Computed values

At the MACE-MPA-0+D3(BJ) (machine-learned potential) level, an isolated sheet of ordered Hf₀.₂₅Zr₀.₇₅Se₂ (P-3m1) (2-layer-thick film) shows a cleavage energy of 0.44 J m⁻². At the PBE+D3(BJ) level, an isolated sheet of InTe (R3m) (3-layer-thick film) shows a cleavage energy of 0.31 J m⁻². At the PBE+D3(BJ) level, an isolated sheet of 6R-TaSe₂ (4-layer-thick film) shows a cleavage energy of 0.67 J m⁻². At the r2SCAN+D3(BJ) level, an isolated sheet of ordered SnS₀.₅SeTe₀.₅ (Pm) (2-layer-thick film) shows a cleavage energy of 0.30 J m⁻². At the PET-OMat-S+D3(BJ) (machine-learned potential) level, an isolated sheet of SnO (Pmn2₁) (1L) shows a cleavage energy of 0.37 J m⁻². At the rVV10 level, an isolated sheet of AgBP₂S₆ (C2) (1L) shows a cleavage energy of 0.29 J m⁻². According to optB88-vdW, an isolated sheet of HfSSe (P3m1) (3-layer-thick film) has a cleavage energy of 0.37 J m⁻². According to PBE+D3(BJ), an isolated sheet of Sb₂OS₂ (P4/nmm) (1L) has a cleavage energy of 0.65 J m⁻². According to PBE+D3(BJ), an isolated sheet of Janus PtSSe (P3m1) (1L) has a cleavage energy of 0.65 J m⁻². At the PET-MAD-S 1.6+D3(BJ) (machine-learned potential) level, an isolated sheet of TlGaS₂ (P3m1) (4-layer-thick film) shows a cleavage energy of 0.34 J m⁻². According to PBE+D3(BJ), an isolated sheet of SbInSeTe₂ (R3m) (1L) has a cleavage energy of 0.45 J m⁻². At the PBE+D3(BJ) level, an isolated sheet of BiSbSe₂Te (R3m) (1L) shows a cleavage energy of 0.44 J m⁻².